First-principles data

A neutral O interstitial in rock-salt magnesium selenide (32-atom supercell, Se-rich conditions) was studied in PBEsol, where its defect formation enthalpy ΔH_f equals -1.15 eV. A neutral Ti monovacancy (site 1 of 2) in NbTi3O8 in Cmmm, orthorhombic (24 atoms per supercell, pure elements as reference) was studied in PET-MAD-S 1.6 (machine-learned potential), where its defect formation enthalpy ΔH_f equals 10.74 eV. Within r²SCAN, a neutral Mg monovacancy (site 3 of 3) in MgZnO2 in P3m1, trigonal (36 atoms per supercell, pure elements as reference) (remark: doubtful: it includes the strain energy of another functional's geometry) is found to have a defect formation enthalpy ΔH_f of 9.07 eV. Within SevenNet-l3i5 (machine-learned potential), a neutral O monovacancy (next to 1 La, 2 Lu and 1 Y) in La2LuYO6 in Pm, monoclinic (30 atoms per supercell, pure elements as reference) is found to have a defect formation enthalpy ΔH_f of 6.58 eV. Within MACE-MPA-0 (machine-learned potential), a neutral Hf monovacancy (next to 6 C) in Hf5C2N3 in C2/m, monoclinic (30 atoms per supercell, pure elements as reference) is found to have a defect formation enthalpy ΔH_f of 6.69 eV. A neutral Te-on-Se antisite in Zn2SeTe in R3m (28-atom cell, from the pure elements) was studied in optB88-vdW (remark: doubtful: it includes the strain energy of another functional's geometry), where its defect formation enthalpy ΔH_f equals 0.44 eV. The neutral H self-interstitial in Na2H in P-3m1, trigonal (27-atom supercell, H-rich conditions) was studied in r²SCAN, where its defect formation enthalpy ΔH_f equals -0.13 eV. A neutral O monovacancy (site 4 of 4) in Mg7ZnO8 in C2/m, monoclinic (32 atoms per supercell, pure elements as reference) was studied in PBE, where its defect formation enthalpy ΔH_f equals 5.82 eV. Within MACE-MPA-0 (machine-learned potential), a neutral Se-on-W antisite in WMoSeTe3 in P3m1 (24-atom cell, from the pure elements) (remark: doubtful: it includes the strain energy of another functional's geometry) is found to have a defect formation enthalpy ΔH_f of 2.41 eV. A neutral W monovacancy (site 2 of 4) in W4S5Se3 in Pm, monoclinic (24 atoms per supercell, pure elements as reference) was studied in PBE (remark: doubtful: it includes the strain energy of another functional's geometry), where its defect formation enthalpy ΔH_f equals 4.49 eV. A neutral Pd monovacancy in PdPb2 in I4/mcm, tetragonal (24-atom supercell, Pb-rich conditions) was studied in r²SCAN, where its defect formation enthalpy ΔH_f equals -0.01 eV. A neutral Cl monovacancy (site 1 of 2) in Na4Cl3Br in Immm, orthorhombic (biaxially strained by -0.75% in the (100) plane, supercell of 32 atoms, pure-element chemical potentials) was studied in MACE-MPA-0 (machine-learned potential), where its defect formation enthalpy ΔH_f equals 3.71 eV. Within PBE, a neutral Si vacancy in α-cristobalite SiO2 in P41212 (24-atom cell, Si-rich) is found to have a defect formation enthalpy ΔH_f of 15.38 eV. Within optB86b-vdW, a neutral O interstitial in iron in I4/mmm, tetragonal (32 atoms per supercell, pure elements as reference) (remark: doubtful: it includes the strain energy of another functional's geometry) is found to have a defect formation enthalpy ΔH_f of -0.95 eV. Within PET-OMat-S (machine-learned potential), a neutral Ta-on-Mo antisite (site 1 of 2) in TaMoN2 in P-3m1, trigonal (32 atoms per supercell, pure elements as reference) is found to have a defect formation enthalpy ΔH_f of -1.01 eV. A neutral Ta monovacancy in TaWS4 in P-6m2, hexagonal (24 atoms per supercell, pure elements as reference) was studied in PBE (remark: doubtful: it includes the strain energy of another functional's geometry), where its defect formation enthalpy ΔH_f equals 5.33 eV.